Computed values

We ran HSE06 hybrid DFT on OsRbOCl4 in C2/m and found that its calculated E_g is 1.50 eV. When CaRu2O6 in P-31m is calculated with r²SCAN with spin–orbit coupling, the magnetocrystalline anisotropy K is 3.57 MJ/m³ and the MCA energy is 1.3 meV per magnetic atom. We ran r2SCAN meta-GGA on NiFe3N in Pm-3m and found that its occupation n_3d per Fe atom is 6.6, its occupied Fe 3d band center relative to the Fermi level is -3.13 eV, its occupation n_3d per Ni atom is 8.8, its occupied Ni 3d band center relative to the Fermi level is -2.08 eV, its occupation n_2p per N atom is 4.4 and its occupied N 2p band center relative to the Fermi level is -7.01 eV. When PbCuDy in P63mc is calculated with r2SCAN meta-GGA, the shortest Cu–Pb bond length is 2.74 Å and the shortest Dy–Cu bond length is 2.92 Å. We ran r²SCAN+rVV10 on HfPSe in P4/nmm and found that its D(E_F) with spin-orbit interaction is 0.24 per eV per atom. When AlCuTa in Amm2 is calculated with r2SCAN meta-GGA, the occupation n_5d per Ta atom is 4.2, the occupied Ta 5d band center relative to the Fermi level is -1.77 eV, the occupation n_3d per Cu atom is 9.7, the occupied Cu 3d band center relative to the Fermi level is -3.51 eV, the occupation n_3p per Al atom is 2.5 and the occupied Al 3p band center relative to the Fermi level is -3.67 eV. We ran r2SCAN meta-GGA on CoAl2Cr3S8 in R3m and found that its dE_g/dP is 15.2 meV/GPa, its calculated ∂E_g/∂(ln V) is -1.45 eV, its calculated slope of the minimum direct gap vs. ln(V/V_0) is -1.71 eV, its logarithmic derivative of the magnetic moment with respect to volume is 0.50 and its bulk modulus is 95.9 GPa. When Zn5Pt5Sr2 in Pmmm is calculated with r2SCAN meta-GGA, the imaginary part of the interband dielectric function at 0.5 eV is 79, the imaginary part of the interband dielectric function at 0.75 eV is 49, the imaginary part of the interband dielectric function at 1 eV is 36, the imaginary part of the interband dielectric function at 1.25 eV is 23, the imaginary part of the interband dielectric function at 1.5 eV is 18 and the imaginary part of the interband dielectric function at 2 eV is 13.